Calculated properties

hybrid DFT (HSE06) predicts that Cu on Hf's site in HfSiO4 [I41/amd] (remark: this method missed its lab check on levels) has a FWHM at 300 K of the luminescence from hole capture by a centre of charge -3 of 0.68 eV.
r2SCAN+rVV10 predicts that the reaction O-TaCl4* + H2O → O-TaCl3(OH)* + HCl (co-reactant's ligand exchange; following O-H* + TaCl5 → O-TaCl4* + HCl; the grafted Ta is bonded to two O of the surface) on hydroxylated monoclinic HfO2(-111), with 2.3 terminal OH and 2.3 bridging OH per nm² (periodic cell with a 1.31 nm² cross section) (remark: the reference surface relaxed to a lower form; the saddle covers only part of the step; the surface rearranged as it relaxed; so low a frequency is only rough) has a lower bound on the magnitude of the unstable-mode frequency at the transition state of 37 cm^-1.
harmonic transition-state theory on rev-vdW-DF2 gives the reaction O2* → 2 O* on Ru(10-15) precovered with 2.2 tmm per nm² (1.35 nm² cell, tmm: trimethylenemethane) (remark: this method missed its lab check on clean surfaces' barriers; the layer rearranges into a lower form than its reference; counts from the reactant's rearranged layer; the search may have missed a lower arrangement of the layer; no saddle was found on the path) a log10 of the reverse reaction rate per site in s⁻¹ at unit coverages and 300 °C of -17.7.
hybrid DFT (HSE06) gives W on Ga's site with added H near the interface of amorphous Al2O3 on β-Ga2O3(-201) (7.0 Å into the β-Ga2O3 from interface 1) (remark: one site in one model; the passivant doesn't stay bonded at the defect; not checked against measurements) a passivation reaction energy (negative if exothermic) exchanging atoms with H2 molecules (Fermi level at mid-gap of β-Ga2O3) of -0.14 eV.
r2SCAN molecular dynamics predicts that one impact of a neutral 25 eV Ar atom on Cl-exchanged β-Si3N4(0001) (6.0 NH2 and 6.0 NH per nm², 6.0 NH2→Cl exchanges per nm²) (perpendicular impact on a slab at 0 K, lateral offsets of 0.08 Å from H lying 0.7 Å above the uppermost host atom and 0.49 Å from N lying 0.1 Å below it, depth positive below that atom) (remark: one trajectory, not a mean) has a projectile's kinetic energy 1.2 fs into the simulation of 25.02 eV, a projectile's kinetic energy 7.1 fs into the simulation of 24.95 eV, a projectile's kinetic energy 13 fs into the simulation of 24.55 eV, a projectile's kinetic energy 19 fs into the simulation of 23.28 eV, a projectile's kinetic energy 25.1 fs into the simulation of 19.78 eV and a projectile's kinetic energy 32.7 fs into the simulation of 11.05 eV.
hybrid DFT (HSE06) gives an interfacial Si dangling bond (O₂Si back-bonds) at the Si(111)/SiO2 interface (1.4 Å into the amorphous SiO2 from interface 1, total charge 0, reaction: Si-H + H2O → Si-OH + H2) (remark: one path at one site in one model; not checked against measurements) a forward activation energy of 1.63 eV, a backward barrier of 2.09 eV and a ΔE = E_final − E_initial of -0.46 eV.
HSE06-D3(BJ)//r2SCAN+rVV10 gives the reaction O-H* + Ta(NMe2)5 → O-Ta(NMe2)4* + HNMe2 (first ligand exchange) on hydroxylated m-ZrO2(-111) (4.5 bridging OH nm⁻²) (periodic cell with a 1.33 nm² cross section) a theoretical E_gap (thin slab, incl. surface states, before reaction) of 5.54 eV, an energy of the slab's highest occupied state with respect to vacuum prior to reaction of -7.23 eV, a vacuum-aligned lowest empty level of the slab before the surface reaction of -1.69 eV, a theoretical E_LUMO − E_HOMO of the thin slab in the TS configuration (surface states counted) of 3.33 eV, a theoretical thin-slab band gap including surface states after the reaction and removal of any gaseous product of 3.61 eV and an energy of the slab's highest occupied state with respect to vacuum after reaction and desorption of any gaseous byproduct of -5.03 eV.
r2SCAN+rVV10 gives the reaction OH(surface) + HF(g) → F(surface) + H2O(g) on α-quartz SiO2(10-10) with 7.6 vicinal silanols per nm², after replacing 7.6 OH per nm² by F (lateral cell area of 1.31 nm²) (remark: not checked against measurements) a mean reaction energy between zero coverage and this coverage of -0.24 eV and an average reaction energy from 5.4 per nm² to this coverage of -0.27 eV.
r2SCAN on HSE06 geometries gives B on Ga's site next to a vacancy of Ga in zinc-blende GaAs [F-43m] (charge 0, spin 3/2, about Cs symmetry, nucleus: As with 1 B at 2.13 Å and 2 Ga at 2.49 to 2.50 Å, with the most spin) (remark: the ground state is unsure) a quadrupole coupling constant e²qQ/h of ⁷⁵As of 56.4 MHz and a Voronoi spin population of the atom of 0.532 electrons.
r2SCAN+rVV10 predicts that a Pca2_1 ZrO2 (001) slab in vacuum (6 cation layers) (c as the polar axis, per 1×2 cell of area 53 Å²: 1 Ca replacing Zr in the innermost layers, 1 O missing, negative surface decorated with 2 H⁺ and positive surface with as many OH⁻) (remark: not checked against measurements) has an average bond-vector change from doping in cation layer 1, counting from the positively polarized face of 0.02 angstrom, an average bond-vector change from doping in cation layer 2, counting from the positively polarized face of 0.04 angstrom, an average bond-vector change from doping in cation layer 3, counting from the positively polarized face of 0.17 angstrom, an average bond-vector change from doping in cation layer 4, counting from the positively polarized face of 0.34 angstrom, an average bond-vector change from doping in cation layer 5, counting from the positively polarized face of 0.49 angstrom and an average bond-vector change from doping in cation layer 6, counting from the positively polarized face of 0.47 angstrom.
LAK on r2SCAN geometries gives a Ga atom (bonded to 5 O; 3.75 Å from the defect) at interstitial H (charge +1; as a hydroxyl; nearest metals Ga at 2.3 Å, Zn at 2.3 Å, Ga at 2.4 Å, Ga at 2.5 Å and In at 2.8 Å) in amorphous indium gallium zinc oxide with an atomic ratio of In:Ga:Zn = 1:4:1 (remark: such values missed their lab check; a learned potential made the glass) a ⁷¹Ga quadrupole coupling constant (C_Q) of 13.4 MHz.
DFT (r2SCAN) predicts that Sn_Zn defect near the interface between amorphous Al2O3 and the amorphous InGaZn4O7 beneath it (z = 2.7 Å into a-InGaZn4O7 (z = 0 at interface 2), bonding neighbors: 4 O) (remark: one site in one model; one charge is only metastable; the glass itself may hold the carrier; not converged with the cell's size; the same calculation in HSE06 missed its lab check) has an ε(+2/0) − E_VBM, a-InGaZn4O7 of 1.41 eV.
DFT (r2SCAN) gives an extra Co atom in amorphous GeS2 (mean over cells' lowest sites) (remark: not checked against measurements; a learned potential made the glass; the guest binds to a flaw of the glass in some cells; charge or spin leaves the guest in some cells; inside a band) a trap level Et − Ev (2+/3+) of -0.83 eV and a trap level Et − Ev (+/2+) of -0.26 eV.
DFT-PBEsol gives hafnium diboride (HfB2) [#191] (AlB2-type crystal, [2-1-10] tensile test, cell otherwise free to relax) (remark: past the first instability in r2SCAN) a true stress at 12.5% elongation of 50.3 GPa, a true stress at 15% elongation of 55.8 GPa, a true stress at 17.5% elongation of 59.8 GPa, a true stress at 20% elongation of 62.8 GPa, a true stress at 22.5% elongation of 64.5 GPa and a true stress at 25% elongation of 65.0 GPa.
r2SCAN-D4//ωB97X-D3(BJ) gives the insertion reaction SiBr4 + SiHCl → SiHBrClSiBr3 in the gas phase a ΔH of reaction at 298 K of -220.9 kJ mol⁻¹.
DFT-PBEsol predicts that the band of the bend of CH bonded to two C and two Mo (mixed with the C-C stretch of CH bonded to two C and two Mo; C-C stretch of CH bonded to two C and Mo; the 2nd highest in wavenumber of 7 such; one mode per cell) at the reacting site before the step C5H5* + H* → CpH (earlier: CpH dissociates at a bond to H) on bare (110)-oriented Mo (lateral cell size 1.1 nm²) (remark: such values missed their lab check in r2SCAN+rVV10) has a harm. freq. of 1249 cm^-1.